First-principles data

* SrIr₂In₂ (space group #129), (100) slab, slab thickness = 9.0 Å: r2SCAN meta-GGA surface energy 0.93 J/m²
* Au9Ga2Bi (space group P6/mmm), Zn substituting for Ga, 1 in 6: HSE06 hybrid DFT (remark: doubtful: it relaxed to a cell whose proportions differ from the given one's by over 8%) density of states within about 0.4 eV of the Fermi level 0.250 states/eV per atom